DFT results

r2SCAN meta-GGA run on AuGaSe2 in I-42m finished: hole effective mass m_h* harmonically averaged over directions = 0.543 m0
PBE0-1/3 run on InAl4BAs6 in #156 finished: theoretical energy gap between occupied and unoccupied states = 1.447 eV
DFT (PBEsol) run on Y2Ni4AlSi3 in #115 finished: density of electronic states g(E) within roughly 0.4 eV on either side of the Fermi level = 0.594 states/eV per atom
SCAN+rVV10 run on TiV2WN2 in Imm2 (remark: doubtful: it includes the strain energy of another functional's geometry) finished: E_f = -0.9 eV per atom
SOGGA run on Ti3Cu in #223, neutral Va_Cu defect, 32-atom supercell, Ti-rich conditions (remark: doubtful: it includes the strain energy of another functional's geometry) finished: defect formation enthalpy ΔH_f = 2.7 eV
r2SCAN meta-GGA run on Ir2InO6 in #162, neutral In_i defect, 27-atom host supercell finished: density of electronic states g(E) within roughly 0.4 eV on either side of the Fermi level = 0.391 states/eV per atom, spin polarization P close to the Fermi level = -27.87 %, net magnetic moment of the simulation cell (spin only) = 3.986 μ_B, maximum local spin moment = 0.491 μ_B
DFT (PBEsol) run on (101)-oriented Zr4PtSi surface in #124, 6.2 Å thin film finished: density of electronic states g(E) within roughly 0.2 eV on either side of the Fermi level = 1.187 states/eV per atom
DFT (PBEsol) run on WTiSiGe3 in #5, neutral Va_Ge defect (next to 7 Ge, 2 Si, 2 Ti and 3 W), 36-atom host supercell finished: density of electronic states g(E) within roughly 0.4 eV on either side of the Fermi level = 0.405 states/eV per atom
vdW-DF3-opt1 run on Au9Ag2Sn in #123 finished: density of electronic states g(E) within roughly 0.4 eV on either side of the Fermi level = 0.342 states/eV per atom
r²SCAN+SOC run on La4RhIn in #15, Hg_In defect, 1 in every 4 substituted finished: density of electronic states g(E) within roughly 0.4 eV on either side of the Fermi level = 0.960 states/eV per atom
PBEsol+DMFT run on HfTiSi in P31m, neutral Si vacancy (next to 6 Hf and 3 Ti), 27-atom cell finished: max. long-lived d moment (PM state) = 0.166 μ_B, largest equal-time local magnetic moment of any d shell = 1.646 μ_B
rVV10 run on Pb2GeBr6 in C2/m finished: V/N = 34 Å³/atom
HSE06 hybrid DFT run on (010)-oriented Ag2Au2AsF surface in #43, 7.1 Å thin film finished: theoretical minimum direct band gap = 0.917 eV
PET-OMAD-S+D3(BJ) (machine-learned potential) run on Zr3PTe14 in Cm, middle pair (remark: doubtful: the cells may differ in a second way, such as a distortion that only some of them made, so their differences needn't come from the stated change) finished: E_int of the pair (< 0 for attraction) = -0.107 eV
r2SCAN meta-GGA run on Ru5Rh2Al7 in #10, Sn_Al defect (site 3 of 4), 1 in every 14 substituted finished: length of lattice vector a = 6.706 Å, b = 2.995 Å, c lattice constant = 9.480 Å, mean dopant-site bond length (CN = 8) = 2.640 Å, change in cell volume per atom = 1.774 %
r2SCAN meta-GGA run on MnTiVS4 in Cm finished: net magnetization = 1.1 μ_B/atom